When unstrained Pr2O3 (hexagonal, P-3m1) is measured, the band gap is 3.8 eV. MS2 gives Pr2O3 (praseodymium(III) oxide) (space group P-3m1) (uniaxially strained by +0.5% along [0001]) a theoretical band gap of 0.3 eV.
HSE06@PBE gives Ga8P7As (space group R3) (under biaxial strain of +2% in the (0001) plane) (remark: doubtful: the step to a band edge, which was taken from another method's bands, may not hold here) a theoretical band gap of 0.0 eV.
LDA predicts that hexagonal boron nitride (under biaxial strain of +0.75% in the (0001) plane) has an energy relative to the unstrained cell of 2.893 meV/atom and a mean in-plane stress, positive in tension of 8.411 GPa.
vdW-DF-cx predicts that Zr3Sc (space group Pm-3m) (+1.12% shear deformation between [110] and [001]) (remark: doubtful: it includes the strain energy of another functional's geometry) has an energy relative to the unstrained cell of 0.395 meV/atom.
WC gives Ir2Pt2GeSi3 (space group Pm) a density of states within about 0.2 eV of the Fermi level of 0.154 states/eV per atom.
SevenNet-l3i5 (machine-learned potential) predicts that In2GaAl3N3As3 (space group Cm) has a volume of 19 Å³ per atom.
PBE gives Zr2InS3 (space group P-3m1) a volume of 22 Å³ per atom.
PBEsol gives Ca3MnO4 (space group C2/m) (under biaxial strain of +0.5% in the (010) plane) a largest spin moment on one atom of 4.316 μB, an energy relative to the unstrained cell of 0.409 meV/atom and a mean in-plane stress, positive in tension of 1.167 GPa.